{"formula": "SrYCuSTe2", "sg": "Cmcm", "xc": "PET-OMat-S+D3(BJ) (machine-learned potential)", "VRH shear modulus G [GPa]": 33.26, "E_Hill [GPa]": 82.51, "ω_max(Γ) of the simulation cell [cm^-1]": 274.8, "Poisson's ratio (Voigt–Reuss–Hill average)": 0.240, "aggregate compressional wave velocity VP [km/s]": 4.105, "isotropic aggregate VS [km/s]": 2.400}
{"formula": "CuIrS₂(001)", "sg": "C2/m, monoclinic", "case": "12.2 Å thick layer", "xc": "optB86b-vdW", "calculated smallest valence-to-conduction band gap at the same k-point [eV]": 0.604}
{"formula": "Rb₂LiRhBr₆(112̄0)", "sg": "P3̄m1, trigonal", "case": "14.5 Å thick layer", "xc": "HSE06", "electron affinity χ [eV]": 3.96}
{"formula": "SmRu₂Ge₂", "sg": "I4/mmm, tetragonal", "xc": "PET-OMat-S (machine-learned potential)", "heat of formation [eV per atom]": -0.64}